First-principles data

With scalar-relativistic PBE0, we obtain for an isolated neutral Y–Cs atom pair (lowest electronic state found, relative to the separate atoms) (remark: not checked against measurements) an E_int at R = 0.8 Å of 631.7 eV, an E_int at R = 0.9 Å of 409.3 eV, an E_int at R = 1 Å of 277.1 eV, an E_int at R = 1.1 Å of 191.9 eV, an E_int at R = 1.2 Å of 134.3 eV and an E_int at R = 1.3 Å of 95.42 eV.
With scalar-relativistic CCSD(T), we obtain for an isolated neutral Cr–Sn atom pair (lowest electronic state found, relative to the separate atoms) (remark: not checked against measurements) an E_int at R = 0.3 Å of 7756.7 eV, an E_int at R = 0.35 Å of 5225.5 eV, an E_int at R = 0.4 Å of 3656.3 eV, an E_int at R = 0.45 Å of 2647.7 eV, an E_int at R = 0.5 Å of 1957.6 eV and an E_int at R = 0.6 Å of 1061.5 eV.
Calculations on an isolated neutral Sc–Ni atom pair (lowest electronic state found, relative to the separate atoms) with scalar-relativistic MP2 (remark: not checked against measurements) yield an E_int at R = 0.6 Å of 547.1 eV, an E_int at R = 0.7 Å of 294.6 eV, an E_int at R = 0.8 Å of 168.0 eV, an E_int at R = 0.9 Å of 99.12 eV, an E_int at R = 1 Å of 58.17 eV and an E_int at R = 1.1 Å of 32.39 eV.
Calculations on an isolated neutral Ne–W atom pair (lowest electronic state found, relative to the separate atoms) with scalar-relativistic Hartree-Fock (remark: not checked against measurements; lacks spin-orbit coupling, which matters here) yield an E_int at R = 0.8 Å of 198.5 eV, an E_int at R = 0.9 Å of 124.4 eV, an E_int at R = 1 Å of 81.07 eV, an E_int at R = 1.1 Å of 54.15 eV, an E_int at R = 1.2 Å of 36.43 eV and an E_int at R = 1.3 Å of 23.76 eV.
Calculations on an isolated pair of neutral F and Zr atoms (lowest electronic state found, relative to the separate atoms) with scalar-relativistic Hartree-Fock (remark: not checked against measurements) yield an E_int at R = 0.15 Å of 11796.2 eV, an E_int at R = 0.2 Å of 6937.9 eV, an E_int at R = 0.25 Å of 4367.0 eV, an E_int at R = 0.3 Å of 2858.8 eV, an E_int at R = 0.35 Å of 1944.3 eV and an E_int at R = 0.4 Å of 1372.4 eV.
Calculations on an isolated neutral Rb–Nb atom pair (lowest electronic state found, relative to the separate atoms) with scalar-relativistic r²SCAN (remark: not checked against measurements) yield an E_int at R = 2.2 Å of 1.351 eV, an E_int at R = 2.4 Å of 0.213 eV, an E_int at R = 2.6 Å of -0.331 eV and an E_int at R = 2.8 Å of -0.586 eV.
With scalar-relativistic PBE0, we obtain for an isolated neutral He–Fe atom pair (lowest electronic state found, relative to the separate atoms) (remark: not checked against measurements) an E_int at R = 0.05 Å of 10375.7 eV, an E_int at R = 0.07 Å of 6553.8 eV, an E_int at R = 0.1 Å of 3870.7 eV, an E_int at R = 0.125 Å of 2726.3 eV, an E_int at R = 0.15 Å of 2017.3 eV and an E_int at R = 0.2 Å of 1198.9 eV.
Calculations on an isolated neutral Pd–Bi atom pair (lowest electronic state found, relative to the separate atoms) with scalar-relativistic ωB97M-V (remark: not checked against measurements) yield an E_int at R = 0.9 Å of 513.6 eV, an E_int at R = 1 Å of 326.7 eV and an E_int at R = 1.1 Å of 212.3 eV.
With scalar-relativistic LDA, we obtain for an isolated pair of neutral Cu and Re atoms (lowest electronic state found, relative to the separate atoms) (remark: not checked against measurements) an E_int at R = 0.8 Å of 417.4 eV and an E_int at R = 0.9 Å of 244.5 eV.
With scalar-relativistic ωB97M-V, we obtain for an isolated neutral Ge–Ag atom pair (lowest electronic state found, relative to the separate atoms) (remark: not checked against measurements) an E_int at R = 1.3 Å of 40.83 eV, an E_int at R = 1.4 Å of 25.50 eV, an E_int at R = 1.5 Å of 15.75 eV, an E_int at R = 1.6 Å of 9.407 eV, an E_int at R = 1.8 Å of 2.633 eV and an E_int at R = 2 Å of -0.204 eV.
Calculations on an isolated neutral Ba–Pt atom pair (lowest electronic state found, relative to the separate atoms) with scalar-relativistic r²SCAN (remark: not checked against measurements; lacks spin-orbit coupling, which matters here) yield an E_int at R = 1.2 Å of 131.0 eV, an E_int at R = 1.3 Å of 81.49 eV, an E_int at R = 1.4 Å of 50.07 eV, an E_int at R = 1.5 Å of 29.89 eV, an E_int at R = 1.6 Å of 16.82 eV and an E_int at R = 1.8 Å of 2.920 eV.
Calculations on an isolated pair of neutral H and Cl atoms (lowest electronic state found, relative to the separate atoms) with scalar-relativistic Hartree-Fock (remark: not checked against measurements) yield an E_int at R = 0.6 Å of 32.54 eV, an E_int at R = 0.7 Å of 16.19 eV, an E_int at R = 0.8 Å of 6.857 eV, an E_int at R = 0.9 Å of 1.597 eV, an E_int at R = 1 Å of -1.259 eV and an E_int at R = 1.1 Å of -2.684 eV.
Calculations on the isolated neutral B–B diatomic system (lowest electronic state found, relative to the separate atoms) with scalar-relativistic r²SCAN (remark: not checked against measurements) yield an E_int at R = 0.6 Å of 52.09 eV, an E_int at R = 0.7 Å of 34.16 eV, an E_int at R = 0.8 Å of 22.10 eV, an E_int at R = 0.9 Å of 13.57 eV, an E_int at R = 1 Å of 7.279 eV and an E_int at R = 1.1 Å of 2.256 eV.
Calculations on an isolated pair of neutral F and Ba atoms (lowest electronic state found, relative to the separate atoms) with scalar-relativistic PBE0 (remark: not checked against measurements) yield an E_int at R = 0.2 Å of 8939.8 eV, an E_int at R = 0.25 Å of 5500.1 eV, an E_int at R = 0.3 Å of 3642.3 eV, an E_int at R = 0.35 Å of 2537.1 eV, an E_int at R = 0.4 Å of 1803.5 eV and an E_int at R = 0.45 Å of 1301.1 eV.
With scalar-relativistic MP2, we obtain for an isolated neutral P–Au atom pair (lowest electronic state found, relative to the separate atoms) (remark: not checked against measurements) an E_int at R = 1.8 Å of -0.310 eV and an E_int at R = 2 Å of -2.067 eV.
Calculations on an isolated neutral Rb–Cd atom pair (lowest electronic state found, relative to the separate atoms) with scalar-relativistic LDA (remark: not checked against measurements) yield an E_int at R = 1.3 Å of 60.07 eV, an E_int at R = 1.4 Å of 41.22 eV, an E_int at R = 1.5 Å of 28.61 eV, an E_int at R = 1.6 Å of 20.10 eV, an E_int at R = 1.8 Å of 10.33 eV and an E_int at R = 2 Å of 5.613 eV.
Calculations on an isolated neutral Na–Pd atom pair (lowest electronic state found, relative to the separate atoms) with scalar-relativistic LDA (remark: not checked against measurements) yield an E_int at R = 0.2 Å of 9313.3 eV, an E_int at R = 0.25 Å of 5717.3 eV, an E_int at R = 0.3 Å of 3734.0 eV, an E_int at R = 0.35 Å of 2579.0 eV, an E_int at R = 0.4 Å of 1854.5 eV and an E_int at R = 0.45 Å of 1346.1 eV.
Calculations on an isolated neutral Mn–Nb atom pair (lowest electronic state found, relative to the separate atoms) with scalar-relativistic LDA (remark: not checked against measurements) yield an E_int at R = 0.6 Å of 934.9 eV, an E_int at R = 0.7 Å of 518.7 eV, an E_int at R = 0.8 Å of 283.7 eV, an E_int at R = 0.9 Å of 158.2 eV, an E_int at R = 1 Å of 88.91 eV and an E_int at R = 1.1 Å of 48.91 eV.
With scalar-relativistic r²SCAN, we obtain for an isolated neutral As–Os atom pair (lowest electronic state found, relative to the separate atoms) (remark: not checked against measurements; lacks spin-orbit coupling, which matters here) an E_int at R = 1 Å of 192.0 eV, an E_int at R = 1.1 Å of 120.1 eV, an E_int at R = 1.2 Å of 74.61 eV, an E_int at R = 1.3 Å of 46.11 eV, an E_int at R = 1.4 Å of 27.52 eV and an E_int at R = 1.5 Å of 15.12 eV.
Calculations on an isolated neutral C–Bi atom pair (lowest electronic state found, relative to the separate atoms) with scalar-relativistic CCSD(T) (remark: not checked against measurements) yield an E_int at R = 0.7 Å of 278.7 eV.
Calculations on an isolated neutral Rh–W atom pair (lowest electronic state found, relative to the separate atoms) with scalar-relativistic ωB97M-V (remark: not checked against measurements; lacks spin-orbit coupling, which matters here) yield an E_int at R = 1.8 Å of -0.853 eV and an E_int at R = 2 Å of -2.679 eV.
Calculations on an isolated neutral Sn–Re atom pair (lowest electronic state found, relative to the separate atoms) with scalar-relativistic CCSD(T) (remark: not checked against measurements; lacks spin-orbit coupling, which matters here) yield an E_int at R = 1.1 Å of 189.4 eV, an E_int at R = 1.2 Å of 124.3 eV, an E_int at R = 1.3 Å of 82.08 eV, an E_int at R = 1.4 Å of 54.53 eV, an E_int at R = 1.5 Å of 36.02 eV and an E_int at R = 1.6 Å of 23.62 eV.
Calculations on an isolated neutral C–K atom pair (lowest electronic state found, relative to the separate atoms) with scalar-relativistic LDA (remark: not checked against measurements) yield an E_int at R = 0.35 Å of 784.9 eV, an E_int at R = 0.4 Å of 564.3 eV, an E_int at R = 0.45 Å of 420.7 eV, an E_int at R = 0.5 Å of 323.5 eV, an E_int at R = 0.6 Å of 199.9 eV and an E_int at R = 0.7 Å of 120.0 eV.
With scalar-relativistic CCSD(T), we obtain for an isolated neutral Sb–Os atom pair (lowest electronic state found, relative to the separate atoms) (remark: not checked against measurements; lacks spin-orbit coupling, which matters here) an E_int at R = 1.8 Å of 5.888 eV, an E_int at R = 2 Å of -0.087 eV and an E_int at R = 2.2 Å of -2.030 eV.